Simulation summary

Within PBEsol, the Al2Ti (100) surface (Pmmn, #59) (6.2 Å film) is found to have a surface energy per unit area of 1.55 J/m².
Within MACE-MPA-0 (machine-learned potential), the N2NiY2 (110) surface (I4/mmm, #139) (9.7 Å film) is found to have a surface energy per unit area of 1.02 J/m².
The (10-11) surface of Li2CaAg2P2 (R-3m) (10.9 Å film) was studied in AM05 (remark: doubtful: it includes the strain energy of another functional's geometry), where its surface energy per unit area equals 1.12 J/m².
the Co3Fe3Ni (110) surface (I4mm, #107) (6.9 Å film) was studied in PBEsol, where its surface energy per unit area equals 2.86 J/m².
The (001) surface of SrHN (Cmcm) (16.3 Å film) was studied in HISS (remark: doubtful: it includes the strain energy of another functional's geometry), where its surface energy per unit area equals 0.34 J/m².
the AuC2SbTi4 (11-20) surface (P-6m2, #187) (6.2 Å film) was studied in PBEsol, where its surface energy per unit area equals 2.03 J/m².
Within PBEsol, the Au2Ba (110) surface (I41/amd, #141) (6.3 Å film) is found to have a surface energy per unit area of 0.54 J/m².
the NiSn4 (100) surface (P4/nbm, #125) (6.3 Å film) was studied in r2SCAN (remark: doubtful), where its surface energy per unit area equals 0.34 J/m².
Within optPBE-vdW, the D019 Fe3Ge (10-11) surface (15.1 Å film) (remark: doubtful: it includes the strain energy of another functional's geometry) is found to have a surface energy per unit area of 2.06 J/m².
Within PET-OMAD-S (machine-learned potential), the Al3Pt2Rh (110) surface (P4/mmm, #123) (6.2 Å film) is found to have a surface energy per unit area of 1.53 J/m².
Within SevenNet-l3i5 (machine-learned potential), the MgNi3 (0001) surface (P63/mmc, #194) (8.2 Å film) is found to have a surface energy per unit area of 1.48 J/m².
the NbRu3 (0001) surface (P63/mmc, #194) (8.7 Å film) was studied in r2SCAN, where its surface energy per unit area equals 2.24 J/m².